Computed values

tetragonal ScTiGa₂ [P4/mmm] | r²SCAN | ε′(633 nm): 4.4 | ε_2 at 633 nm: 19
Y3ScNi8 [R3m] | r²SCAN | ε′(633 nm): -11 | ε_2 at 633 nm: 27
triclinic Mg₂In₂Bi₃ [P1̄] | r²SCAN+rVV10 | ε′(633 nm): -3.9 | ε_2 at 633 nm: 23
tetragonal Sr₂Mg₅Ga₃ [P4̄m2] | r²SCAN | ε′(633 nm): -3.9 | ε_2 at 633 nm: 23
tetragonal NaLa₄Se₅ [I4/m] | r²SCAN+rVV10 | ε′(633 nm): 2.3 | ε_2 at 633 nm: 2.1
Sc2Ni3RhSi4 [P-4m2] | r²SCAN | ε′(633 nm): 1.1 | ε_2 at 633 nm: 15
cubic Mg₂IrAu [Fm3̄m] | r²SCAN | ε′(633 nm): -11 | ε_2 at 633 nm: 14
orthorhombic Sc₃IrPd₂ [Cmmm] | r²SCAN | ε′(633 nm): -4.4 | ε_2 at 633 nm: 8.8